First-principles data

Q: What does r²SCAN give for GdPdAl (101) [Pnma]?
A: The E_surf is 1.17 J/m2.

Q: What does r²SCAN give for Sr3Ga2O6 (10-1) [P21]?
A: The E_surf is 0.87 J/m2.